Calculations on ZnInGaTe$_{4}$ (I-4) with SOGGA yield a directional harmonic mean hole mass ⟨1/m$_{h}$*⟩⁻¹ of 0.175 mₑ. Calculations on ZrTaRu2 (P4/mmm) with SevenNet-0 (machine-learned potential) yield a C44 of 19.41 GPa, a Voigt-Reuss-Hill Poisson ratio ν$_{VRH}$ of 0.443, a longitudinal acoustic velocity (polycrystalline average) of 4.115 km s⁻¹, a polycrystalline transverse sound velocity of 1.316 km s⁻¹ and a Debye temperature from elastic wave velocities of 173.7 K.